compound, symmetry, case, functional, remark, result
9R perovskite barium metasilicate, -, ε_biax = +1.5% in the (0001) plane, r2SCAN, doubtful: two programs disagree under PBEsol, strain energy 5.336 meV/atom
hexagonal GaZnCd4N2, "P-6m2, #187", keeping the Co4ZnGaN2 lattice, vdW-DF-cx, -, electronic density of states near the Fermi level (within about 0.2 eV) 0.401 states/eV per atom
orthorhombic In3BP4, "Amm2, #38", -, r2SCAN, -, volume 22 Å3/atom
C3H5NTe2, P-1, at 4 GPa, rVV10, -, volume 12 Å3/atom
orthorhombic SnTi2PbO6, "Amm2, #38", -, mBJ, doubtful, directional harmonic mean hole mass ⟨1/mh*⟩⁻¹ 0.796 m₀
monoclinic Al3In2Sc2As7, "Cm, #8", -, HSE06, -, theoretical band gap Eg 0.0 eV
cubic silicon tetrachloride (SiCl4), "I-43m, #217", pressure: 1.5 GPa, rev-vdW-DF2, -, directional harmonic mean hole mass ⟨1/mh*⟩⁻¹ 1.532 m₀; 50th-percentile optical transition energy 9.764 eV
rutile vanadium dioxide, "P42/mnm, #136", under uniaxial strain of -0.75% in the [110] direction, MACE-MPA-0 (machine-learned potential), -, strain energy 0.557 meV/atom; uniaxial stress σ (positive in tension) -2.265 GPa
trigonal CdSr2H6, "P-3m1, #164", -, HSE06, -, theoretical band gap Eg 1.9 eV
tetragonal PdRuZr4, "P4/mmm, #123", -, PET-OMat-S (machine-learned potential), -, ΔHf -0.4 eV per atom
orthorhombic PbY2Si, "Amm2, #38", keeping the Y2SiGe lattice, r2SCAN, -, polycrystalline transverse sound velocity 2.866 km/s; Debye characteristic temperature from elastic data 338.8 K
ScTa2Sn4, I4/mmm, -, rev-vdW-DF2, doubtful: it includes the strain energy of another functional's geometry, ΔHf 0.2 eV per atom
orthorhombic AlB4As3P2, "Fmm2, #42", -, LDA, -, electronic density of states near the Fermi level (within about 0.2 eV) 0.047 states/eV per atom
tetragonal In4GeO3, "I4/mmm, #139", -, PBEsol, -, electronic density of states near the Fermi level (within about 0.2 eV) 0.317 states/eV per atom
BaPdRhGe2, F222, at 1.5 GPa, LDA, -, electronic density of states near the Fermi level (within about 0.4 eV) 0.586 states/eV per atom
tetragonal Ru5CrSi4, "P4/mmm, #123", -, optB88-vdW, not the ground state, electronic density of states near the Fermi level (within about 0.2 eV) 0.406 states/eV per atom; maximum local spin moment 2.063 Bohr magnetons